First-principles data

LDA run on Ra₂ZnWO₆ in Fm-3m finished: lowest zone-centre optic mode frequency (negative when imaginary) = 102.5 1/cm
r2SCAN run on AlB₂PAs₂ in Imm2, P = 10 GPa (remark: without LO-TO splitting) finished: highest Γ-point phonon frequency = 773 1/cm